Simulation summary

crystal  system  functional  remark  result
bilayer of SnSSe (S-Sn-Se from the bottom) in AbC CaB stacking  sites lettered from the bottom, anions in capitals  HSE06-D3(BJ) on r2SCAN+rVV10 geometries  not checked against measurements  electrostatic potential step (vacuum above minus below) 651.8 mV
bilayer GaSe-structure In2SSe in AbbA BccB stacking with Se faces meeting at the interface (S-In-In-Se below, Se-In-In-S above)  sites lettered from the bottom, anions in capitals  rev-vdW-DF2  not checked against measurements  electrostatic potential step (vacuum above minus below) -15.9 mV; interlayer shear mode of rigid layers 13.3 cm-1; interlayer breathing mode of rigid layers 24.6 cm-1; mean electrostatic potential at the upper layer's atoms minus the lower's -15.2 mV
180°-rotated stack of monolayer MgBr2 on monolayer ZrSe2 with AbC CbA registry  sites lettered from the bottom, anions in capitals, strained to a common lattice  HSE06-D3(BJ) on r2SCAN+rVV10 geometries  not checked against measurements  electrostatic potential step (vacuum above minus below) 80.2 mV
AbC–AbbA-stacked parallel van der Waals heterobilayer of GaSe-type AlSe on SnS2  sites lettered from the bottom, anions in capitals, strained to a common lattice  optB86b-vdW  not checked against measurements  electrostatic potential step (vacuum above minus below) 154.8 mV; interlayer shear mode of rigid layers 18.2 cm-1; interlayer breathing mode of rigid layers 31.0 cm-1
bilayer of GaSe-type Ga2SSe (S-Ga-Ga-Se from the bottom) on HfS2 in AbC CaaC stacking  sites lettered from the bottom, anions in capitals, strained to a common lattice  HSE06-D3(BJ) on r2SCAN+rVV10 geometries  not checked against measurements  electrostatic potential step (vacuum above minus below) 272.8 mV
a bilayer of PtSSe (Se-Pt-S from the bottom) on PtS2 in AbC AcB stacking  sites lettered from the bottom, anions in capitals, strained to a common lattice  HSE06-D3(BJ) on r2SCAN+rVV10 geometries  not checked against measurements  electrostatic potential step (vacuum above minus below) -574.8 mV
a bilayer of H-MoSeTe (Te-Mo-Se from the bottom) on H-MoSeTe (Se-Mo-Te from the bottom) in AbA BcB stacking  sites lettered from the bottom, anions in capitals  optB86b-vdW  not checked against measurements  electrostatic potential step (vacuum above minus below) -31.5 mV; interlayer shear mode of rigid layers 15.6 cm-1; interlayer breathing mode of rigid layers 25.5 cm-1; splitting of the top two valence bands at K 45 meV; mean electrostatic potential at the upper layer's atoms minus the lower's -27.8 mV
a bilayer of PtSSe (S-Pt-Se from the bottom) on ZrS2 midway between AbC AcB and AbC BaC stacking  sites lettered from the bottom, anions in capitals, strained to a common lattice  optB86b-vdW  not checked against measurements  electrostatic potential step (vacuum above minus below) 659.2 mV
bilayer of GaSe-type Ga2SSe (S-Ga-Ga-Se from the bottom) on SnS2 in AbC BaaB stacking  sites lettered from the bottom, anions in capitals, strained to a common lattice  HSE06-D3(BJ) on r2SCAN+rVV10 geometries  not checked against measurements  electrostatic potential step (vacuum above minus below) 210.7 mV
parallel bilayer of H-WTe2 on ZrS2 in AbC BcB stacking  sites lettered from the bottom, anions in capitals, strained to a common lattice  rev-vdW-DF2  not checked against measurements; rough, as the gap is nearly or fully closed  electrostatic potential step (vacuum above minus below) 562.3 mV; interlayer shear mode of rigid layers 14.4 cm-1; interlayer breathing mode of rigid layers 33.0 cm-1
a bilayer of MoSiGeN4 (N-Ge-N-Mo-N-Si-N from the bottom) on MoSi2N4 in AbBcBbA CaAbAaC stacking  sites lettered from the bottom, anions in capitals, strained to a common lattice  HSE06-D3(BJ) on r2SCAN+rVV10 geometries  not checked against measurements  electrostatic potential step (vacuum above minus below) 503.6 mV
ZrSSe (S-Zr-Se from the bottom) on SnS2 bilayer with the SnS2 layer on AbC and the ZrSSe layer on CbA sites  sites lettered from the bottom, anions in capitals, strained to a common lattice  rev-vdW-DF2  not checked against measurements  electrostatic potential step (vacuum above minus below) -108.6 mV